HSE06 run on CsZn2AlTe4 (cesium zinc aluminum telluride) in Cmc2_1 finished: calculated least direct gap = 1.54 eV